DFT results

formula; method; remark; rate per path of hopping in the easiest direction (25 °C) [s⁻¹]; rate per path of hopping in the easiest direction (100 °C) [s⁻¹]; rate per path of hopping in the easiest direction (250 °C) [s⁻¹]; rate per path of hopping in the easiest direction (400 °C) [s⁻¹]
single Co atom adsorbed on the Cu(111) surface at a biaxial tensile strain of 3%; transition-state theory on PBEsol with r²SCAN+rVV10's prefactor; "not checked against measurements; only a scale, as the barrier is under 3 kT"; 3.1e+11; 4.6e+11; 7.2e+11; 9.3e+11